HSE06 on r2SCAN geometries predicts that an O atom (bonded to 1 In and 2 Ga; 2.94 Å from the defect) at an O vacancy holding two H (charge +2; as one H on metal and a hydroxyl; the missing O was bonded to 2 In and 2 Zn; nearest metals In at 1.9 Å, In at 2.1 Å, Zn at 2.4 Å, Zn at 3.1 Å and Ga at 3.6 Å) in reduced-density amorphous InGaZnO₄ (ρ = 5.53 g cm⁻³) (remark: such values missed their lab check; a learned potential made the glass) has a ¹⁷O quadrupole coupling constant (C_Q) of 6.17 MHz.